Computed values

Q: What does r2SCAN give for Ag9Zn2Sn (space group P4/mmm)?
A: The field gradient Vzz (Zn) is 0.72 ×10²¹ V/m², the field gradient's asymmetry (Zn) is 0.00, the quadrupole coupling size (Zn) is 2.13 MHz, the highest NQR line (Zn) is 0.638 MHz, the field gradient Vzz (Sn) is 1.19 ×10²¹ V/m² and the field gradient's asymmetry (Sn) is 0.00.

Q: What does r2SCAN give for ScZr3Ni8 (space group R3m)?
A: The mean Bader charge (Sc) is 1.49 e, the mean Bader charge (Zr) is 1.44 e and the mean Bader charge (Ni) is -0.73 e.

Q: What does r2SCAN give for NbRuSr2O6 (space group No. 87)?
A: The absorption of a small sphere in water (400 to 700 nm) is 11 μm²/μm³ and the absorption of a small sphere in water (700 to 1350 nm) is 0.84 μm²/μm³.

Task: estimate the r2SCAN+rVV10 result for NaRhCl4 (space group C2/c).
Answer: distance to the next valence band 0.00 eV

Task: estimate the HSE06 result for AuSe6Cl2 (space group No. 2).
Answer: sizes of the largest moments within atomic spheres (Au) 0.36 μB and sizes of the largest moments within atomic spheres (Cl) 0.11 μB

Q: What does r2SCAN give for RuMg3La (space group No. 11)?
A: The field gradient Vzz (La) is 23.9 ×10²¹ V/m², the field gradient's asymmetry (La) is 0.23, the quadrupole coupling size (La) is 119 MHz, the highest NQR line (La) is 25.4 MHz, the field gradient Vzz (Ru) is 15.2 ×10²¹ V/m² and the field gradient's asymmetry (Ru) is 0.20.

Task: estimate the r2SCAN result for K6TcF12 (space group P-1).
Answer: formation energy -2.61 eV/atom

Q: What does r2SCAN+rVV10 give for Ac2AsBr2 (space group No. 166)?
A: The formation energy is -2.00 eV/atom.

Q: What does r2SCAN give for PtPd2Te2 (space group No. 72)?
A: The permittivity at 633 nm (ε1) is -3.5 and the permittivity at 633 nm (ε2) is 16.

Q: What does r2SCAN give for Sn2Zn4Ca3 (space group No. 12)?
A: The colour CIELAB (L*) is 83, the colour CIELAB (a*) is 0.00, the colour CIELAB (b*) is 8 and the colour CIELAB (C*) is 8.

Task: estimate the r2SCAN result for Al2InSc3 (space group No. 123).
Answer: mean Bader basin volume (Sc) 13.2 Å³, mean Bader basin volume (In) 29.3 Å³ and mean Bader basin volume (Al) 26.5 Å³

Task: estimate the r2SCAN result for Al12Mg16S (space group No. 160).
Answer: states at the Fermi level per eV per atom of its element (Al 3p) 0.36 and states at the Fermi level per eV per atom of its element (S 3p) 0.31